Computed values

In2SSe2 (Cm, #8)
functional: MS2
computed E_g: 1.20 eV